First-principles data

an O vacancy near the interface of monoclinic HfO2(001) on amorphous SiO2, 2.2 Å into the amorphous SiO2 from interface 1, total charge 0, reaction: among the atoms of Si-Si + NH3, a step that breaks Si-Si and N-H and forms Hf-O, Hf-N, Hf-O, Si-O and Si-H
functional: r²SCAN
remark: one path at one site in one model; a more direct path may be much lower; only H's modes are counted; not checked against measurements
zero-point energy correction to the forward activation energy, with hydrogen: -0.180 eV
zero-point energy contribution to the forward reaction barrier for deuterium: -0.127 eV
zero-point shift of the backward barrier, protium: -0.091 eV
change in reverse barrier height due to zero-point energy, D case: -0.065 eV
ZPE correction to ΔE_rxn with ordinary hydrogen (protium): -0.088 eV
ZPE(final state) − ZPE(initial state), D isotope: -0.062 eV

TiN(001)/monoclinic HfO2(010)/TiN(001) capacitor with excess oxygen (7.5 atoms/nm²), N atom (bonded to 1 N at 1.40 Å and 3 Ti at 2.01 to 2.07 Å; 2.6 Å from the defect's centre; in the electrode's outer plane) at interstitial O (0.3 Å into the electrode from the electrode's outer plane) in a stack
functional: LAK ΔSCF on r²SCAN geometries
remark: atoms' shifts narrowly missed their lab check; one small model of the interface; includes a wider rearrangement of the stack; atoms move off their sites
N 1s CEBE (zero at E_F, scale calibrated to one measured line): 397.49 eV
N 1s core-level shift relative to the mean binding energy inside the defect-free electrode: 0.49 eV

hydroxylated monoclinic ZrO2 (-111) with a bridging OH density of 4.5 nm⁻², reaction O-H* + AlMe2(OiPr) → O-AlMe(OiPr)* + CH4 (first ligand exchange), 1.33 nm² supercell
functional: r²SCAN+rVV10
remark: charges from the smooth valence density
transition-state Bader charge of the reacting oxygen atom: -1.43 e
transition-state Bader charge of the reacting hydrogen atom: 0.52 e
transition-state Bader charge of the reacting aluminum atom: 2.42 e
transition-state Bader charge of the reacting carbon atom: -0.51 e

the aqueous conversion of [NiCl4(H2O)2]⁻ (octahedral, doublet) to [NiCl4]⁻ (tetrahedral, quartet), balanced by liquid water
functional: ωB97M-V/SMD//B3LYP-D4 with no outer waters
remark: not checked against measurements
standard Gibbs free energy change at 25 °C: -10.7 kJ/mol

amorphous oxide with a metal composition of In:Ga:Zn = 1:4:1, Ga atom (bonded to 4 O; 3.45 Å from the defect) at an O vacancy holding one H (charge -1; as H on metal; the missing O was bonded to 1 In, 1 Ga and 2 Zn; nearest metals Zn at 1.9 Å, Zn at 2.0 Å, Ga at 2.2 Å, In at 2.2 Å and Ga at 3.4 Å)
functional: r²SCAN
remark: such values missed their lab check; a learned potential made the glass; metals trap two of the electrons, and in HSE06 such forms are almost never as stable as charge +1; includes a lasting rearrangement of the glass
⁷¹Ga quadrupolar coupling constant C_Q: 16.4 MHz
η_Q: 0.71

hydroxylated wurtzite ZnO(10-10) with 3.0 terminal OH, 3.0 bridging OH and 3.0 H2O per nm², Si atom (in ClH2Si; bonded to 2 H and Cl, and to O of the surface) of the adsorbed product of the step O-H* + SiH2Cl2 → O-SiH2Cl* + HCl, surface concentration Γ = 0.75 nm⁻²
functional: r²SCAN on r²SCAN+rVV10 geometries
remark: the product may have lower forms
ground-state partial charge on Si from Bader analysis: 2.84 e
q_Bader(Si) with the core hole (hole charge included): 2.35 e
increase in the adsorbate's Bader electron population with the core hole (an overestimate of the charge transfer): 0.30

amorphous ternary oxide containing indium and zinc in a mole ratio of 2 to 1, O atom (bonded to 3 In; 3.99 Å from the defect) at an O vacancy holding one H (charge -1; as H on metal; the missing O was bonded to 3 In; nearest metals In at 1.8 Å, In at 2.1 Å, In at 2.7 Å, In at 3.5 Å and In at 3.6 Å)
functional: r²SCAN
remark: such values missed their lab check; a learned potential made the glass; it may ionize in a larger cell; metals trap two of the electrons, and in HSE06 such forms are almost never as stable as charge +1
NQCC C_Q for ¹⁷O: 3.60 MHz
η_Q: 0.45

amorphous ternary oxide containing indium and zinc in a mole ratio of 5 to 1, In atom (bonded to 6 O; 3.82 Å from the defect) (the higher in shift of 2 such) at an O vacancy (charge 0; the missing O was bonded to 3 In; nearest metals In at 2.3 Å, In at 2.3 Å, In at 2.4 Å, In at 2.8 Å and In at 3.2 Å)
functional: r²SCAN
remark: not checked against measurements; a learned potential made the glass; with the core hole its sign may differ
initial-state In 1s core-level binding energy shift relative to the In average in the defect-free film: -0.02 eV
initial-state In 1s core-level binding energy shift relative to the same atom in the defect-free structure: 0.25 eV

non-crystalline GeSe2, one CO2 molecule
functional: transition-state theory on r²SCAN+rVV10
remark: not checked against measurements; a learned potential made the glass; uncertain by an order of magnitude or more; a real film may be far more permeable; in some cells counted from a lower form of the glass, or the top is approximate, as no saddle converged
log10 of the permeability coefficient in mol/(m·s·Pa) at infinite dilution and 200 °C, median over 5 simulation cells: -20.1
log10 of the permeability coefficient in mol/(m·s·Pa) at infinite dilution and 400 °C, median over 5 simulation cells: -18.6

vacuum-separated Hf0.5Zr0.5O2 (010) slab containing 6 cation planes and constructed from the antipolar orthorhombic structure (space group Pbca), Miller indices referred to a 10.0 × 5.2 × 5.1 Å cell, alternating Hf and Zr planes, 5 H2O adsorbed per 51 Å² cell on each surface
functional: LDA on r²SCAN+rVV10 geometries
remark: the same calculation in r2SCAN+rVV10 missed its lab check; the bare film is only metastable
average adsorption energy E_ads per H2O molecule, referenced to the clean slab (negative if favourable): -1.668 eV

InAlP2 in P-4m2, Ti incorporated on the In sublattice (Ti_In), Δμ_i = 0 for all elements, relative to the elemental phases
functional: rev-vdW-DF2 with HSE06 band edges
remark: not checked against measurements
E_form (E_F at midgap): -0.02 eV
ground-state defect charge for E_F − E_V = E_g/2: 0.00 e

clean Si(001)-2×1, with its top layer of Sb, reaction 2 Sb (top layer) → Sb2(g) + a dimer vacancy (desorption of a group V dimer) at the two atoms of one dimer (bare Sb and bare Sb), 2.36 nm² cell
functional: r²SCAN+rVV10
remark: not checked against measurements; for the first to leave a perfect terrace
energy change of reaction, final state = separated products: 4.97 eV

amorphous GeSe, one H2O molecule, at one cell's bottleneck, centred 1.98 Å from the nearest atom of the undisturbed glass, closest contact H to Se 2.06 Å
functional: PBE0-D3(BJ) on r²SCAN+rVV10 geometries
remark: not checked against measurements; a learned potential made the glass; a lower path may be missing
permeation energy barrier ΔE_perm (top of the easiest pathway through the glass, with the free gas as zero): 0.69 eV
E_a for diffusion (highest transition state on the easiest route through the glass vs. the most stable site): 1.15 eV

reaction Ru(Me-amd)2(CO)2* → Ru(Me-amd)2(CO)* + CO* on Al-terminated RuAl(100) precovered with 1.9 Me-amd per nm², 1.61 nm² cell, Me-amd: N,N'-dimethylacetamidinate
functional: RPBE//rev-vdW-DF2
remark: DFT didn't follow the whole path
ΔΔE_TS (covered − clean, each vs. gas phase): 1.70 eV

amorphous oxide with a metal composition of In:Ga:Zn = 2:3:1, O atom (bonded to 1 In and 3 Ga; to 3 Ga without the defect; 2.70 Å from the defect) at an O vacancy holding one H (charge -1; as H on metal; the missing O was bonded to 2 In and 2 Ga; nearest metals In at 1.6 Å, In at 2.1 Å, Ga at 2.2 Å, Ga at 2.3 Å and Zn at 3.4 Å)
functional: HSE06 on r²SCAN geometries
remark: such values missed their lab check; a learned potential made the glass; metals trap two of the electrons, and in HSE06 such forms are almost never as stable as charge +1
NQCC C_Q for ¹⁷O: 3.62 MHz

amorphous oxide with a metal composition of In:Ga:Zn = 1:3:2, Zn atom (bonded to 4 O; 2.82 Å from the defect) at interstitial H (charge -1; as a hydroxyl; nearest metals Ga at 2.4 Å, Zn at 2.5 Å, In at 2.6 Å, Zn at 2.8 Å and Zn at 2.8 Å)
functional: LAK on r²SCAN geometries
remark: such values missed their lab check; a learned potential made the glass; metals trap two of the electrons, and in HSE06 such forms are almost never as stable as charge +1
⁶⁷Zn quadrupole coupling C_Q (eQV_zz/h): 37.1 MHz